Simulation summary

crystal; symmetry; functional; result
Pb2TiMnO6; P4/mmm; LDA; magnetic moment per atom 0.3 μB/atom
AlB₂N₂P; No. 44; PBEsol; DOS near EF (about ±0.2 eV) 0.096 states/eV per atom